[MS2] orthorhombic WTe₂, ε_biax = -3.6% in the (001) plane, all other strains zero: density of states within about 0.4 eV of the Fermi level = 0.241 states/eV per atom
[r2SCAN] NbGe [F4̄3m]: density = 5.561 g/cm³, mean distance to the nearest neighbour = 2.523 Å, lattice constant a = 5.826 Å, mean distance from the Nb site to its 4 nearest neighbours = 2.523 Å
[PBE] WTaC [P3m1]: formation energy = -0.38 eV per atom
[PBE] Cu₄Cr₅Ge₄ [I4/m]: volume = 13.8 Å³ per atom